Bi3AsSe3Te3, sheet
functional: HSE06 hybrid DFT
remark: doubtful
ionization potential: 5.80 eV

lithium indium gallium sulfide Li3InGa2S6, isolated sheet
functional: HSE06 hybrid DFT
ionization potential: 7.66 eV

GeI2, sheet
functional: PW91
ionization potential: 6.03 eV

MgO, sheet
functional: r2SCAN meta-GGA
ionization potential: 5.19 eV

P, isolated sheet
functional: r2SCAN meta-GGA
ionization potential: 5.21 eV

Zn2PBr, sheet, +1.5% uniaxial strain along a shortest lattice vector
functional: HSE06@PBE
remark: doubtful
ionization potential: 4.80 eV

tin selenide SnSe, isolated sheet, biaxial strain ε_∥ = +1.5%
functional: DFT-LDA
ionization potential: 4.83 eV

BiSbTe3, isolated sheet, biaxial strain ε_∥ = -1%
functional: DFT (PBE)
ionization potential: 5.06 eV

Sn2SO, isolated sheet, biaxial strain ε_∥ = -1%
functional: SCAN
remark: doubtful
ionization potential: 5.23 eV

PtSSe, sheet, +1.6% biaxial strain in its plane
functional: rev-vdW-DF2
remark: doubtful
ionization potential: 5.73 eV

NbSeSI2, isolated sheet
functional: DFT (PBEsol)
ionization potential: 5.17 eV

Bi2SeTe2, isolated sheet
functional: DFT (PBEsol)
ionization potential: 5.42 eV

HfSnS2Se2, isolated sheet, uniaxial Δa/a_0 = +1.5% at fixed transverse dimensions, with a the shortest lattice vector
functional: r2SCAN meta-GGA
remark: doubtful
ionization potential: 6.36 eV

silver copper iodide AgCuI2, isolated sheet
functional: DFT-LDA
ionization potential: 5.12 eV

ordered Hf0.25Zr0.75Se1.5S0.5, isolated sheet
functional: r2SCAN meta-GGA
ionization potential: 5.95 eV

HfPtSe3Te, isolated sheet
functional: r2SCAN meta-GGA
remark: doubtful
ionization potential: 4.62 eV

Sc2Se2Te, isolated sheet, biaxial strain ε_∥ = +2.4%
functional: DFT (PBEsol)
ionization potential: 5.79 eV

SnPbSSe, isolated sheet, biaxial strain ε_∥ = +2.25%
functional: DFT-LDA
remark: doubtful
ionization potential: 4.18 eV

AgPb4O4Cl, isolated sheet, biaxial strain ε_∥ = +1%
functional: DFT (PBE)
ionization potential: 5.69 eV

indium telluride InTe, isolated sheet, biaxial strain ε_∥ = -1%
functional: DFT-LDA
ionization potential: 5.65 eV

InGaSe2, sheet, +0.8% uniaxial strain along a shortest lattice vector
functional: DFT (PBE)
remark: doubtful
ionization potential: 5.83 eV

chromium iodide CrI3, isolated sheet
functional: DFT (PBE)
ionization potential: 5.64 eV

ordered InSe0.5S0.5, isolated sheet, uniaxially strained in-plane by +4%, normal to a shortest lattice vector
functional: PBEsol+D3
ionization potential: 6.06 eV

lead iodide PbI2, isolated sheet
functional: DFT (PBE)
ionization potential: 6.46 eV

SnSSe, isolated sheet
functional: MS2
ionization potential: 6.37 eV

ordered AsSbSe0.5S1.5Te, isolated sheet
functional: r2SCAN meta-GGA
remark: doubtful
ionization potential: 6.08 eV

Sn2GeCdO4, sheet
functional: revPBE
remark: doubtful
ionization potential: 4.35 eV

SnAsSe3, sheet, +4.8% uniaxial strain in its plane, at right angles to a shortest lattice vector
functional: r2SCAN meta-GGA
ionization potential: 5.34 eV

tin sulfide SnS2, isolated sheet
functional: DFT (PBEsol)
ionization potential: 6.73 eV

SnGeS2Se2, sheet
functional: r2SCAN meta-GGA
ionization potential: 6.15 eV

GeSb2Se2Te2, isolated sheet
functional: HSE06@PBE
remark: doubtful
ionization potential: 6.16 eV

bismuth indium selenide BiInSe3, isolated sheet, biaxial strain ε_∥ = -1.6%
functional: DFT (PBE)
remark: doubtful
ionization potential: 6.06 eV